Computed values

* RaBrF (P4/nmm): r2SCAN+rVV10 NN Ra–F separation 2.73 angstrom, NN Ra–Br separation 3.46 angstrom
* NiZrSiP (P4/nmm): r2SCAN Bader volume averaged over Zr sites 13.3 Å³, Bader volume averaged over Ni sites 10.5 Å³, Bader volume averaged over Si sites 17.9 Å³, Bader volume averaged over P sites 17.1 Å³
* ScHfAl (I4mm): r2SCAN ε′(633 nm) -4.0, imaginary dielectric function ε2(633 nm) 24
* Zn8TeSe7 (F-43m): r2SCAN + spin-orbit coupling valence-band split-off energy 0.50 eV, valence-band spin splitting 0.00 meV, spin-orbit-induced spin splitting in the conduction band 0.00 meV
* TiScMgS4 (Imma): r2SCAN abs(CQ) for Sc 2.53 MHz, highest ν_NQR(Sc) 0.536 MHz, principal component of the electric field gradient at the titanium site -6.07 ×10²¹ V/m², asymmetry parameter η of the Ti EFG tensor 0.00, abs(CQ) for Ti 36.3 MHz, highest ν_NQR(Ti) 7.77 MHz
* Ga2InZn (P21/m): r2SCAN Bader volume averaged over Zn sites 16.3 Å³, Bader volume averaged over In sites 22.5 Å³, Bader volume averaged over Ga sites 19.5 Å³
* SnAlV6 (Pm-3): r2SCAN shortest V–V distance 2.40 angstrom, NN V–Al separation 2.75 angstrom, NN V–Sn separation 2.78 angstrom
* GaFeTa (Imma): r2SCAN shortest Fe–Fe distance 2.44 angstrom, NN Fe–Ga separation 2.47 angstrom, NN Ta–Ga separation 2.87 angstrom